{"formula": "Co3Al2Si3O12", "sg": "Ia-3d", "xc": "r²SCAN+U", "spin magnetic moment of Co [μ_B]": 2.68}